At the RPBE//r²SCAN+rVV10 level, the etch step *GaF + HF(g) → *GaF-F + H (on 1 O), where F is shared with In (HF splitting its H-F bond; once the site has reacted with 1 HF) on bare amorphous InGaZnO4 (at a site with one Ga that starts bonded to O at 1.87, O at 1.89, O at 1.90, O at 1.94 and F at 2.20 Å, 1.16 nm² cell) (remark: not checked against measurements; one patch of a glass that a learned potential made; the product is barely a minimum; the reference surface relaxed to a lower form) shows an energy of the product state with respect to the non-interacting reactants of -0.47 eV.

At the r²SCAN+rVV10 level, a Ge atom (in GeH2; bonded to 2 H, and to 2 O of the surface) of the adsorbed product of the step O-H* + O-GeH3* → (O)2GeH2* + H2 (earlier: Ge2H6 binds at O-H and loses GeH3 as GeH4; GeH3 = germyl) on am-SiO₂ with a surface OH concentration of 4.1 per nm² (coverage 0.69 per nm²) (remark: one small patch, and a learned potential made the glass; the surface is metastable, as it has a lower form; the product may have lower forms) shows a minimum bond distance r_min(Ge–H) of 1.51 angstrom, a Ge-H bond length (max) of 1.52 angstrom, a shortest Ge–O bond length to the surface of 1.77 angstrom, a maximum Ge–O bond distance to the substrate of 1.80 angstrom and a height above the topmost non-hydrogen atom of the adsorbate-free surface of 0.4 angstrom.

According to RPBE ΔSCF on r²SCAN+rVV10 geometries, a Cl atom (in Cl2OW; bonded to W) of reacted WOCl4 (split into Cl2OW (on Co and Si), Cl (on Si) and Cl (on Co and Si)) on CoSi₂(111) (bare, Si-Co-Si termination) (coverage 0.91 per nm²) (remark: not checked against measurements; other products may be lower) has a Cl 2p3/2 BE shift (after adding the work function of the surface without adsorbates, reference: Cl attached to W in WOCl₄ vapor) of -2.86 eV.

According to DFT (r2SCAN), self-trapped holes (a peroxide at charge +2) in amorphous Ga-Zn oxide (Ga:Zn = 1:5) (Fermi level at the conduction band minimum, against the perfect film) (remark: a learned potential made the glass; not checked against measurements, and a related check on crystals missed) has a site-to-site scatter (1σ) in formation energy at the VBM, charge +2 of 0.37 eV.

At the HSE06 on r²SCAN geometries level, an In atom (bonded to 6 O; 3.81 Å from the defect) at an O vacancy (charge 0; the missing O was bonded to 1 In and 3 Zn; nearest metals Zn at 1.6 Å, Zn at 1.8 Å, Zn at 1.8 Å, In at 2.6 Å and Zn at 3.1 Å) in amorphous In-Zn-O with In:Zn = 1:3 (remark: such values missed their lab check, which had only other elements; a learned potential made the glass) shows a C_Q(¹¹⁵In) of 206 MHz.

At the HSE06 ΔSCF on r²SCAN geometries level, a Ga atom (neighbours O at 1.87, 1.87, 1.95, 1.98 and 2.20 Å; nearest metal Ga at 2.89 Å; 2.14 Å from the defect) at an O vacancy (charge +2; the missing O was bonded to 2 In and 2 Ga; nearest metals Ga at 2.0 Å, Ga at 2.1 Å, In at 2.4 Å, In at 2.5 Å and Ga at 3.2 Å) in amorphous In-Ga-O with In:Ga = 1:1 (remark: not checked against measurements; a learned potential made the glass; without the cell's charged background, about 0.2 eV higher per unit of positive charge) shows a core-electron binding energy shift ΔCEBE of Ga 2p from the Ga mean in the defect-free film of 0.04 eV.

According to HSE06 (partly with r²SCAN force constants) + T-matrix and Boltzmann transport, a La substitutional on Be in wurtzite BeO in P6₃mc, #186 (charge +1, no free-carrier scattering, 1e20 defects/cm³) (remark: the same calculation in r2SCAN missed its lab check on dopants that give free carriers; the defect's scattering is probably a little low) has a mean defect-induced phonon scattering rate at 3 THz of 440 ns⁻¹, a mean defect-induced phonon scattering rate at 4 THz of 220 ns⁻¹, a mean defect-induced phonon scattering rate at 6 THz of 68 ns⁻¹, a mean defect-induced phonon scattering rate at 8 THz of 89 ns⁻¹, a mean defect-induced phonon scattering rate at 12 THz of 160 ns⁻¹ and a mean defect-induced phonon scattering rate at 16 THz of 190 ns⁻¹.

At the LAK ΔSCF on r²SCAN geometries level, an added Si atom (bonded to 8 Mo at 2.50 to 2.96 Å; 0.3 Å into the electrode from the electrode's outer plane) at Si on Mo's site (0.3 Å into the electrode from the electrode's outer plane) in a stack of Mo(110)/a-Al₂O₃/Mo(110) stack with 6.2 extra O atoms per nm² (remark: atoms' shifts narrowly missed their lab check; one small model of the interface; the stack has a lower, rebuilt form) shows a Si 2p XPS peak position in binding energy (E_F = 0, calibrated to one measured peak) of 99.20 eV.

According to r²SCAN + T-matrix and Boltzmann transport, a W substitutional on Ga in β-Ga₂O₃ in C2/m, #12 (octahedral Ga site, charge +2, 1 unpaired electron, no free-carrier scattering, 1e20 defects/cm³, averaged over directions) (remark: this method missed its lab check on dopants that give free carriers; the defect's scattering is probably a little low; leaves out scattering by the defect's spin or reorientation) has a lattice thermal conductivity at 300 K with defect scattering from force-constant changes only of 16.2 W/(m K).

At the transition-state theory on PBE0-D3(BJ) on r²SCAN+rVV10 geometries level, one triplet O2 molecule in amorphous-phase Nb₂O₅ (remark: not checked against measurements; a learned potential made the glass; the search can miss sites where the gas takes an electron or reacts; uncertain by an order of magnitude or more; a real film may be far more permeable; in some cells what the saddle joins is unconfirmed, or the top is approximate, as no saddle converged, or a lower path may be missing) shows a log10 of the permeability coefficient in mol/(m·s·Pa) at infinite dilution and 25 °C, median over 5 simulation cells of -44.7, a log10 of the permeability coefficient in mol/(m·s·Pa) at infinite dilution and 200 °C, median over 5 simulation cells of -34.0 and a log10 of the permeability coefficient in mol/(m·s·Pa) at infinite dilution and 400 °C, median over 5 simulation cells of -28.5.

According to r²SCAN+rVV10, one Ar atom on free-standing monolayer 1H-WSe2 with one Se vacancy in the upper face (remark: bonds of the sheet break open; new bonds form within the sheet) has a ZPE corr. at the pass-through TS vs. free gas of 0.034 eV.

At the PBEsol ΔSCF on HSE06 geometries level, an O atom (bonded to 2 Al at 1.75 to 1.77 Å and 1 Ga at 2.17 Å; 4.9 Å from the defect's centre; 1.8 Å into the amorphous Al2O3 from the interface) at an O vacancy (charge 0; 2.8 Å into the amorphous In3GaZn2O8 from the interface) in a stack of amorphous Al2O3 on amorphous In3GaZn2O8 (remark: atoms' shifts narrowly missed their lab check; one small model of the interface; includes a wider rearrangement of the stack) shows a ΔBE(O 1s) vs. the interior mean of defect-free amorphous Al₂O₃ of -0.14 eV, an initial-state contribution to the O 1s core-level shift relative to the mean line position inside defect-free amorphous Al₂O₃ of 0.29 eV and an O 1s final-state shift, referenced to the mean peak position in the interior of the pristine amorphous Al₂O₃ of -0.43 eV.

At the r²SCAN on r²SCAN+rVV10 geometries level, the reaction Si-Si + CH3OH → Si-OCH3 + H-Si of one molecule with one Si-Si bond in amorphous hydrogenated silicon with 10 at.% hydrogen content (simulated as H₁₂Si₁₀₈) (mean over 3 typical bonds) (remark: the same calculation in r2SCAN+rVV10 missed its lab check on reaction energies; a learned potential made the glass; some cells of the glass have a lower form; many such bonds gave no path; at some sites the attacked bond doesn't fully break; at some sites the search may have missed a lower form) shows an overall reaction energy from the free gas molecule and guest-free glass to the product (negative if downhill) of 1.98 eV.

According to r²SCAN on HSE06 geometries, a Ga substitutional on Ti complexed with a Ga substitutional on Ti in rutile TiO₂ in P4₂/mnm, #136 (charge -1, spin 1/2, about C2 symmetry, nucleus: O with 3 Ti at 1.94 to 2.00 Å, 2.74 Å from the atom with the most spin, mean of 4 alike) (remark: this charge is never the stable one) has a ¹⁷O NQCC of 1.47 MHz and a N↑ − N↓ in the atom's Voronoi cell of 0.027 electrons.

At the PBEsol with a finer k-mesh on r²SCAN+rVV10 geometries level, a short-circuited metal/ferroelectric/metal stack of wurtzite Al₀.₆₇Sc₀.₃₃N (0001) on Pt(111), topped by W(110) (8 cation planes thick, ordered alloy with zigzag chains of the rarer cation, fcc Pt and bcc W strained to fit the film, abrupt single-domain model, polarized away from the top interface) (remark: the same calculation in HSE06 missed its lab check; an electrode reconstructed) shows an electron barrier height for polarization directed away from the interface of 0.79 eV, an electron barrier Φ_e at the interface with positive bound polarization charge of 1.88 eV, a p-type SBH (polarization away from the interface) of 2.13 eV and a φ_Bp at the interface where P points from the film into the electrode of 1.03 eV.

According to TASK on r²SCAN geometries, α-Ga₂O₃ (R-3c) with Al/(Al+Ga) = 3.12% (1.3×10²¹ cm⁻³) (periodic array of neutral dopants, at the undoped r2SCAN lattice, no spin-orbit coupling) (remark: not checked against measurements) has a VBM energy of the doped crystal relative to the pristine VBM, after alignment at the host cores of 0.008 eV, a spectral weight retained by the valence band edge of 99 %, a proportion of the VBM wavefunction residing on Al of 0.1 %, an E_C(doped) − E_C(undoped) with the host cores aligned of 0.042 eV, a spectral weight retained by the conduction band edge of 100 % and a projection of the CBM state onto Al of 0.5 %.

At the rev-vdW-DF2 level, the reaction TiF₄* + H* → TiF₃* + HF* on Si/Ti-terminated C54-TiSi₂(131) (axes a < b < c) (remark: the saddle is only one stage's, and another may be higher; DFT didn't follow the whole path) shows a TS Ti···F distance (bond cleavage) of 3.39 angstrom, a d(F–H) at the transition state for the incipient bond of 0.94 angstrom, an abs(ν_imag) at the TS, rigid slab of 47 cm⁻¹, a Q_ads^TS (Bader, net) of -0.31 e and a zero-point vibrational energy correction to the forward reaction barrier of 0.05 eV.

According to DFT (r2SCAN), polar orthorhombic (Pca21) HfO2 with Si on 3.12% of the cation sites and Sn on 3.12% of the cation sites (stress-free, one quasi-random Hf30SiSnO64 cell, uniform polarization reversal with the polar and spacer layers swapping roles) (remark: not checked against measurements) has an energy difference between the reversed and initial states at fixed dopant positions of 1.7 meV per formula unit and a spontaneous polarization P_s (half the switched charge along c) of 44.5 μC/cm².

At the HSE06 on r²SCAN geometries level, Ge-substituted AlSb (F-43m, 3.12% Ge occupancy on the Al site, 5.4×10²⁰ cm⁻³) (periodic array of neutral dopants, at the undoped r2SCAN+rVV10 lattice, no spin-orbit coupling) (remark: not checked against measurements) shows a doping-induced energy shift of the lowest sublevel of the split minority-spin conduction band minimum of -0.335 eV, a spectral weight w of the lowest-lying sublevel of the minority-spin conduction-band edge of 13 %, an energy shift on doping of the second-lowest component of the split conduction band minimum in the minority-spin channel of 0.027 eV and a CBM spectral weight in the second lowest of its split levels (minority spin) of 85 %.

According to DFT (r2SCAN), Re at an Ru site in a-Ru₇₀Ta₃₀ (mean over sites) (remark: a learned potential made the glass) has a q_Bader(Re) of -0.17 e, a QTAIM atomic volume of Re of 15.9 Å^3, a magnetic moment of Re of 0 μ_B and a distance from Re to its nearest neighbor of 2.50 angstrom.

According to r²SCAN+rVV10, layered hexagonal (held flat) AlN with Zn on 25% of the cation sites and Ge on 25% of the cation sites (stress-free, one quasi-random Al24Zn12Ge12N48 cell) (remark: the same calculation in HSE06 missed its lab check) has a computed electronic band gap (counting any defect levels) of 1.00 eV.

At the DFT-PBEsol level, V at the symmetric [11̄00] tilt grain boundary with (112̄1) boundary plane in hcp Ru (one solute atom per 0.84 nm²) (remark: the same calculation in r2SCAN missed its lab check) shows a min E_seg vs. substitutional solute in bulk Ru (E_seg < 0: segregation favored) of -0.31 eV.

At the DFT (r2SCAN) level, cubic ZnS (F-43m) with Br on 1.56% of the S sites (4.0×10²⁰ cm⁻³) (periodic array of neutral dopants, at the undoped r2SCAN lattice, site symmetry -43m) (remark: not checked against measurements) shows a mean nearest-neighbour distance of bromine of 2.629 angstrom, a displacement Δr of Br relative to the host lattice site of 0.00 angstrom and an average nearest-neighbor distance of the replaced atom in the undoped crystal of 2.334 angstrom.

At the rev-vdW-DF2 level, HCOOH on Cl/Mo(321) at an Cl precoverage of 7.2 atoms/nm² (1.11 nm² cell) (remark: the layer rearranges into a higher form than its reference, and a lower one may exist) shows a shortest O–Mo bond length between adsorbate and surface of 2.15 angstrom, a shortest C–Mo bond length between adsorbate and surface of 2.39 angstrom, a max. O-C bond length (adsorbate) of 1.44 angstrom, a d_C–H of the adsorbed species of 1.11 angstrom and a d_O–H of the adsorbed species of 1.00 angstrom.

At the HSE06 ΔSCF on r²SCAN+rVV10 geometries level, a C atom (in C5H14NOSn; bonded to 3 H and N; one of 2 alike) of the adsorbed product of the step O-Sn(iPr)(NMe2)2* + H2O → O-Sn(iPr)(NMe2)(OH)* + HNMe2 (earlier: Sn(iPr)(NMe2)3 binds at O-H and loses NMe2 as HNMe2) on hydroxylated wurtzite ZnO(0001), with 5.6 bridging OH per nm² (coverage 0.92 per nm²) (remark: not checked against measurements; the slab has an unscreened polarization field; the product may have lower forms) shows a core-level C 1s binding-energy shift (relative to C bonded to 3 H and N in gaseous Sn(iPr)(NMe2)3) of -2.21 eV.

According to DFT-PBEsol, a single chromium atom on the (111) face of palladium (remark: the same calculation in r2SCAN+rVV10 missed its lab check on barriers) has a lowest hopping diffusion barrier of 0.080 eV.

According to r²SCAN+rVV10 on rev-vdW-DF2 geometries, an ordered monolayer of the silanetriol C10H7F17O3Si (O-H* + R-Si(OH)3 → O-Si(OH)2R* + H2O, R = 1H,1H,2H,2H-perfluorodecyl) on 4H-SiC(0001) slab whose top Si atoms each carry one OH (remark: not checked against measurements; on the hexagonally stacked one of this polytype's two terraces; the silanes aren't cross-linked; a small difference, which magnifies errors; at one density or more, the reference surface relaxed to a lower form) has a differential reaction energy per molecule from 2.44 to 3.05 molecules/nm² (negative = favorable) of -0.6 eV and a differential reaction energy per molecule from 3.05 to 3.49 molecules/nm² (negative = favorable) of -1.2 eV.

At the DFT (r2SCAN) level, diffusion of interstitial Cl in TaSi₂ in P6₂22, #180 (at the highest saddle for diffusion within the (001) plane, Cl next to 2 Si and 3 Ta, host Si displaced off the lattice sites) shows a Cl Bader charge of -1.03 e and a volume of the Cl atom's Bader basin of 15.3 Å^3.

At the rev-vdW-DF2 level, one Ta_N substitutional defect at 4.8 Å depth under the ε-TaN(101̄1) surface with N termination (Ta relaxes off the site) (remark: this method missed its lab check on pure metals; metastable, as a structure with a displaced host atom lies over 1 eV lower) shows a substitution energy E_sub, Ta on N site, μ_Ta = μ(bulk Ta), μ_N = μ(NH₃, gas) − 3/2 μ(H₂) of 10.20 eV.

According to r²SCAN+rVV10//rev-vdW-DF2, the decomposition of surface-bound CH₃NH₂ to surface-bound CH₂NH₂ and hydrogen adatom on Pt(111) (remark: not checked against measurements) has a reaction energy at infinite separation of the adsorbed species of -0.21 eV.

At the PBEsol ΔSCF on r²SCAN+rVV10 geometries level, an F atom (in F4W; bonded to W, and to Hf of the surface; F-W 2.02 Å, F-surface Hf 2.17 Å) of the adsorbed product of the step WF5* → WF4* + F* (earlier: WF6 dissociates at its bond to F) on HfO₂(1̄11) (monoclinic, clean surface) (coverage 0.76 per nm²) (remark: its lab check passed, but had no case like this; the product may have lower forms) shows a binding energy E_b of the fluorine 1s level with respect to the vacuum level of the surface without adsorbates (calibrated to one measured line) of 690.86 eV.

According to optB88-vdW//rev-vdW-DF2, Al–Cl scission in adsorbed Al(N(CH₃)₂)3Cl yielding surface-bound Al(N(CH₃)₂)3 and Cl fragments on Al/Ru-terminated RuAl(110) (remark: this method puts whole depositions too far uphill) has a reaction energy at infinite separation of the adsorbed species of -0.21 eV.